Simulation summary

With LC-ωPBE-D3(BJ)/SMD//B3LYP-D4 with no outer waters and a literature proton hydration energy, we obtain for the aqueous half-reaction [Cu(NH2OH)(H2O)5]²⁺ + e⁻ ⇌ [Cu(NH2OH)(H2O)3]⁺ + 2 H2O (ligand, in any protonation state: hydroxylamine) (remark: the same calculation in ωB97M-V/SMD missed its lab check; the method's mean absolute error on like measurements is 0.44 V) an E° vs SHE of 0.76 V.
With ωB97M-V/C-PCM//B3LYP-D4 with no outer waters, we obtain for the aqueous half-reaction [Cu(OH)(H2O)5]⁺ + H⁺ + e⁻ ⇌ [Cu(H2O)4]⁺ + 2 H2O (remark: the same calculation in ωB97M-V/SMD missed its lab check) an E° vs SHE of 1.02 V.
Calculations on the aqueous half-reaction [Cu(C5H5N)(H2O)4]²⁺ + e⁻ ⇌ [Cu(C5H5N)(H2O)2]⁺ + 2 H2O (ligand, in any protonation state: pyridine) with PBE0-D3(BJ)/SMD//B3LYP-D4 with 12 explicit outer waters (remark: the method's mean absolute error on like measurements is 0.19 V) yield an E° vs SHE of 0.28 V.
With r²SCAN-D4/SMD//B3LYP-D4 with 12 explicit outer waters, we obtain for the aqueous half-reaction [Pd(OH)4(H2O)2] + 2 e⁻ ⇌ [Pd(OH)4]²⁻ + 2 H2O (remark: the method's mean absolute error on like measurements is 0.30 V) an E° vs SHE of 0.61 V.
With r²SCAN-D4/SMD//B3LYP-D4 with no outer waters and a literature proton hydration energy, we obtain for the aqueous half-reaction [Cu(C2H3N)(H2O)5]²⁺ + e⁻ ⇌ [Cu(C2H3N)(H2O)3]⁺ + 2 H2O (ligand, in any protonation state: acetonitrile) (remark: the same calculation in ωB97M-V/SMD missed its lab check; the method's mean absolute error on like measurements is 0.26 V) an E° vs SHE of 0.76 V.
Calculations on the aqueous half-reaction [Co(NH3)6]³⁺ + e⁻ ⇌ [Co(NH3)6]²⁺ with ωB97M-V/C-PCM//B3LYP-D4 with no outer waters and a literature proton hydration energy (remark: the same calculation in ωB97M-V/SMD missed its lab check) yield an E° vs SHE of 0.85 V.
With PBE0-D3(BJ)/SMD//B3LYP-D4 with no outer waters and a literature proton hydration energy, we obtain for the aqueous half-reaction [Mn(OH)3(H2O)3] + e⁻ ⇌ [Mn(OH)3(H2O)]⁻ + 2 H2O (remark: the same calculation in ωB97M-V/SMD missed its lab check; the method's mean absolute error on like measurements is 0.38 V) an E° vs SHE of -0.18 V.
Calculations on the aqueous half-reaction [VOF2(OH)(H2O)2] + e⁻ ⇌ [VOF2(OH)(H2O)]⁻ + H2O with PBE0-D3(BJ)/SMD//B3LYP-D4 with no outer waters and a literature proton hydration energy (remark: the same calculation in ωB97M-V/SMD missed its lab check; the method's mean absolute error on like measurements is 0.38 V) yield an E° vs SHE of 0.75 V.
Calculations on the aqueous half-reaction [Ir(OH)2(H2O)4]²⁺ + e⁻ ⇌ [Ir(OH)2(H2O)4]⁺ with LC-ωPBE-D3(BJ)/SMD//B3LYP-D4 with no outer waters and a literature proton hydration energy (remark: the same calculation in ωB97M-V/SMD missed its lab check; the method's mean absolute error on like measurements is 0.44 V) yield an E° vs SHE of 1.03 V.
Calculations on the aqueous half-reaction [Fe(OH)(H2O)5]²⁺ + H⁺ + e⁻ ⇌ [Fe(H2O)6]²⁺ with LC-ωPBE-D3(BJ)/SMD//B3LYP-D4 with no outer waters (remark: the same calculation in ωB97M-V/SMD missed its lab check; the method's mean absolute error on like measurements is 0.44 V) yield an E° vs SHE of 1.55 V.
Calculations on the aqueous half-reaction [Pd(OH)6]²⁻ + 2 H⁺ + 2 e⁻ ⇌ [Pd(OH)4]²⁻ + 2 H2O with ωB97M-V/SMD//B3LYP-D4 with 12 explicit outer waters (remark: the method's mean absolute error on like measurements is 0.19 V) yield an E° vs SHE of 1.38 V.
Calculations on the aqueous half-reaction [RuO2F(OH)2]⁻ + H2O + 2 H⁺ + 2 e⁻ ⇌ [RuF(OH)4(H2O)]⁻ with LC-ωPBE-D3(BJ)/SMD//B3LYP-D4 with no outer waters (remark: the same calculation in ωB97M-V/SMD missed its lab check; the method's mean absolute error on like measurements is 0.44 V; a closed shell was kept, though an open one is lower) yield an E° vs SHE of 1.23 V.
Calculations on the aqueous half-reaction [Fe(OH)4]⁻ + e⁻ ⇌ [Fe(OH)4]²⁻ with ωB97M-V/SMD//B3LYP-D4 with 12 explicit outer waters (remark: the method's mean absolute error on like measurements is 0.19 V) yield an E° vs SHE of -0.38 V.
Calculations on the aqueous half-reaction [MoOF(OH)2(H2O)2] + e⁻ ⇌ [MoF(OH)4(H2O)]⁻ with PBE0-D3(BJ)/SMD//B3LYP-D4 with 12 explicit outer waters (remark: the method's mean absolute error on like measurements is 0.19 V) yield an E° vs SHE of -0.68 V.
Calculations on the aqueous half-reaction [Mn(NH3)2(H2O)4]³⁺ + e⁻ ⇌ [Mn(NH3)2(H2O)4]²⁺ with ωB97M-V/SMD//B3LYP-D4 with 12 explicit outer waters (remark: the method's mean absolute error on like measurements is 0.19 V) yield an E° vs SHE of 1.36 V.
With ωB97M-V/SMD//B3LYP-D4 with no outer waters and a literature proton hydration energy, we obtain for the aqueous half-reaction [MoOF3(HF)(H2O)] + e⁻ ⇌ [MoF4(OH)(H2O)]⁻ (remark: this method missed its lab check; the method's mean absolute error on like measurements is 0.49 V) an E° vs SHE of 0.43 V.
Calculations on the aqueous half-reaction [VO2Cl2]⁻ + H2O + e⁻ ⇌ [VOCl2(OH)2]²⁻ with r²SCAN-D4/SMD//B3LYP-D4 with 12 explicit outer waters (remark: the method's mean absolute error on like measurements is 0.30 V) yield an E° vs SHE of 0.13 V.
With LC-ωPBE-D3(BJ)/SMD//B3LYP-D4 with no outer waters, we obtain for the electrochemical reduction of [Pd(OH)5(H2O)]⁻(aq) to [Pd(OH)3(H2O)]⁻(aq) + 2 H2O by 2 e⁻ and 2 H⁺ (remark: the same calculation in ωB97M-V/SMD missed its lab check; the method's mean absolute error on like measurements is 0.44 V) an E° vs SHE of 1.59 V.
With LC-ωPBE-D3(BJ)/SMD//B3LYP-D4 with no outer waters and a literature proton hydration energy, we obtain for the aqueous half-reaction [Cu(C7H5O2)(H2O)5]⁺ + e⁻ ⇌ [Cu(C7H5O2)(H2O)2] + 3 H2O (ligand, in any protonation state: benzoate) (remark: the same calculation in ωB97M-V/SMD missed its lab check; the method's mean absolute error on like measurements is 0.44 V) an E° vs SHE of 0.66 V.
Calculations on the reduction half-cell [Au(OH)2(H2O)2]⁺ + 2 e⁻ ⇌ [Au(OH)2]⁻ + 2 H2O (aqueous) with ωB97M-V/SMD//B3LYP-D4 with 12 explicit outer waters (remark: the method's mean absolute error on like measurements is 0.19 V) yield an E° vs SHE of 0.92 V.
With r²SCAN-D4/SMD//B3LYP-D4 with no outer waters and a literature proton hydration energy, we obtain for the aqueous half-reaction [VF3(H2O)3] + e⁻ ⇌ [VF3(H2O)3]⁻ (remark: the same calculation in ωB97M-V/SMD missed its lab check; the method's mean absolute error on like measurements is 0.26 V) an E° vs SHE of -1.78 V.
With PBE0-D3(BJ)/SMD//B3LYP-D4 with 12 explicit outer waters, we obtain for the aqueous half-reaction [Cu(CH3O3S)(H2O)5]⁺ + e⁻ ⇌ [Cu(CH3O3S)(H2O)3] + 2 H2O (ligand, in any protonation state: methanesulfonate) (remark: the method's mean absolute error on like measurements is 0.19 V) an E° vs SHE of 0.20 V.
With PBE0-D3(BJ)/SMD//B3LYP-D4 with 12 explicit outer waters, we obtain for the aqueous half-reaction [Cu(C2H7NO)(H2O)4]²⁺ + e⁻ ⇌ [Cu(C2H7NO)(H2O)]⁺ + 3 H2O (ligand, in any protonation state: ethanolamine) (remark: the method's mean absolute error on like measurements is 0.19 V) an E° vs SHE of 0.10 V.
With r²SCAN-D4/SMD//B3LYP-D4 with 12 explicit outer waters, we obtain for the aqueous half-reaction [MoOCl(OH)3(H2O)]⁻ + e⁻ ⇌ [MoCl(OH)5]²⁻ (remark: the method's mean absolute error on like measurements is 0.30 V) an E° vs SHE of -0.85 V.
With PBE0-D3(BJ)/SMD//B3LYP-D4 with no outer waters, we obtain for the aqueous half-reaction [Pt(OH)3(H2O)3]⁺ + 2 H⁺ + 2 e⁻ ⇌ [Pt(OH)(H2O)3]⁺ + 2 H2O (remark: the same calculation in ωB97M-V/SMD missed its lab check; the method's mean absolute error on like measurements is 0.38 V) an E° vs SHE of 1.02 V.
With LC-ωPBE-D3(BJ)/SMD//B3LYP-D4 with no outer waters and a literature proton hydration energy, we obtain for the [RuF(OH)2(H2O)3]⁺/⁰ couple in water (remark: the same calculation in ωB97M-V/SMD missed its lab check; the method's mean absolute error on like measurements is 0.44 V) an E° vs SHE of 0.73 V.
Calculations on the aqueous half-reaction [RuO4] + H2O + H⁺ + e⁻ ⇌ [RuO3(OH)(H2O)] with LC-ωPBE-D3(BJ)/SMD//B3LYP-D4 with no outer waters (remark: the same calculation in ωB97M-V/SMD missed its lab check; the method's mean absolute error on like measurements is 0.44 V) yield an E° vs SHE of 1.16 V.
With ωB97M-V/SMD//B3LYP-D4 with no outer waters, we obtain for the one-electron reduction of [VOF2(HF)(H2O)2]⁺ to [VF3(H2O)3]⁺ with uptake of one H⁺ in water (remark: this method missed its lab check; the method's mean absolute error on like measurements is 0.49 V) an E° vs SHE of 1.62 V.
With PBE0-D3(BJ)/SMD//B3LYP-D4 with no outer waters and a literature proton hydration energy, we obtain for the aqueous half-reaction [Cu(HS)(H2O)4]⁺ + e⁻ ⇌ [Cu(HS)(H2O)] + 3 H2O (ligand, in any protonation state: sulfide) (remark: the same calculation in ωB97M-V/SMD missed its lab check; the method's mean absolute error on like measurements is 0.38 V) an E° vs SHE of 0.75 V.
With ωB97M-V/SMD//B3LYP-D4 with 12 explicit outer waters, we obtain for the aqueous half-reaction [Co(H2PO4)(H2O)5]²⁺ + e⁻ ⇌ [Co(H2PO4)(H2O)5]⁺ (ligand, in any protonation state: phosphate) (remark: the method's mean absolute error on like measurements is 0.19 V; a structure keeps a stray imaginary mode) an E° vs SHE of 1.79 V.
With r²SCAN-D4/SMD//B3LYP-D4 with no outer waters and a literature proton hydration energy, we obtain for the aqueous half-reaction [MoOF2(OH)2]⁻ + H2O + e⁻ ⇌ [MoF2(OH)4]²⁻ (remark: the same calculation in ωB97M-V/SMD missed its lab check; the method's mean absolute error on like measurements is 0.26 V) an E° vs SHE of -1.57 V.
Calculations on the aqueous half-reaction [MoO2Cl(OH)(H2O)2] + e⁻ ⇌ [MoOCl(OH)3(H2O)]⁻ with r²SCAN-D4/SMD//B3LYP-D4 with no outer waters and a literature proton hydration energy (remark: the same calculation in ωB97M-V/SMD missed its lab check; the method's mean absolute error on like measurements is 0.26 V) yield an E° vs SHE of -0.23 V.